Simulation summary

compound  theory  remark  work of interfacial separation [J m-2]
Pmmn Ag3Sn(001) on I41/a NbO2(100)  r2SCAN+rVV10  this method failed a lab check: work of separation  0.709